Crystal, Space group, Case, Functional, Remark, Substitution energy [eV]
ordered Si0.5Ge0.25Sn0.25, "I2_12_12_1, no. 24", "substitutional Pb impurity at the Si site (next to 2 Ge and 2 Si), 1 in 16", r²SCAN+rVV10, -, 0.67
Ag2In2GeSe6, Cc, "Al substituting for Ge, 1 in 4", r²SCAN+D3(BJ), doubtful: it includes the strain energy of another functional's geometry, -0.85
LiSrBi, P4/nmm, "Cd substituting for Li, 1 in 8", LDA, -, 1.34
palmierite-type Ba3Nb2O8, R-3m, "Bi substituting for Nb, 1 in 4", LDA, doubtful: it includes the strain energy of another functional's geometry, 8.56
Fe4Al3B2, P4/mmm, "Co substituting for Fe (14-fold site), 1 in 16", BEEF-vdW, doubtful: it includes the strain energy of another functional's geometry, -0.32
titanium niobium carbide (Ti4NbC4), "I4/m, no. 87", "substitutional B impurity at the C site, 1 in 16", r²SCAN, -, 1.21
Bi2Sb4Se3Te6, "P3m1, no. 156", "substitutional Ti impurity at the Bi site (next to 6 Te), 1 in 6", PET-OMat-S+D3(BJ) (machine-learned potential), -, -0.91
sodium tetraselenide (NaSe2), "I-42d, no. 122", "substitutional Mg impurity at the Na site (site 1 of 2), 1 in 16", r²SCAN+D3(BJ), doubtful, 0.33
Cu2CdSnSTe3, "Cm, no. 8", "substitutional Bi impurity at the Te site (site 2 of 2), 1 in 12", r²SCAN+rVV10, -, 1.33
anticotunnite magnesium silicide, -, "substitutional Ge impurity at the Si site, 1 in 16", LDA, doubtful: it includes the strain energy of another functional's geometry, -0.40
strontium mercury oxide (SrHgO2), "R-3m, no. 166", "substitutional In impurity at the Hg site, 1 in 7", r²SCAN, -, 0.11
RuO2, Pa-3, "Rh substituting for Ru, 1 in 8", optB88-vdW, doubtful: it includes the strain energy of another functional's geometry, 0.44
CdHg3STe3, R3m, "Ga substituting for Cd, 1 in 4", r²SCAN, -, 0.67
cobalt nickel germanide (CoNiGe4), "Fmmm, no. 69", "substitutional Sn impurity at the Ge site, 1 in 16", HSE06, -, 0.36
BaSrAg2Te2F2, P4mm, "S substituting for F, 1 in 8", LDA, doubtful: it includes the strain energy of another functional's geometry, 5.10
vysotskite (palladium sulfide), "P4_2/m, no. 84", "substitutional Bi impurity at the Pd site (site 3 of 3), 1 in 16", vdW-DF, doubtful: it includes the strain energy of another functional's geometry, 0.47
VSnS2Se2, P-3m1, "Sb substituting for Sn, 1 in 4", r²SCAN+D3(BJ), -, 1.19
cobalt nickel antimonide (CoNi2Sb), "P4/mmm, no. 123", "substitutional Si impurity at the Sb site, 1 in 8", r²SCAN, -, -1.08
Ti4Ga5Sn intermetallic, "P4/m, no. 83", "substitutional Hg impurity at the Ga site (next to 5 Ga, 1 Sn and 6 Ti), 1 in 15", HSE06, doubtful: it includes the strain energy of another functional's geometry, 0.96
ScCu9Ga2 intermetallic, "C2/m, no. 12", "substitutional Cd impurity at the Ga site, 1 in 6", r²SCAN, -, 0.01
TiNb4WC4, P-1, "Sc substituting for Ti, 1 in 4", r²SCAN+SOC, doubtful: it includes the strain energy of another functional's geometry, 0.21
B6As5Sb, Pm, "Si substituting for B (site 6 of 6), 1 in 24", PBEsol, doubtful, 1.60
BaMg2Ga6 intermetallic, "Immm, no. 71", "substitutional K impurity at the Ba site, 1 in 4", PBEsol, -, 1.43
Y4SnN2S, "P-6m2, no. 187", "substitutional Se impurity at the S site, 1 in 4", SOGGA, doubtful: it includes the strain energy of another functional's geometry, 0.70